DFT results

When Ca$_{2}$MnI$_{6}$ (P$\bar{3}$1m) is calculated with LDA (remark: doubtful), the electron band mass is 2.34 m_e.
We ran r²SCAN on PdPt$_{5}$ (C2/m) (under uniaxial strain of -2.25% in the [010] direction) and found that its longest Pt–neighbour distance in the first coordination sphere is 2.816 Å and its strain averaged over the two transverse directions is 0.830 %.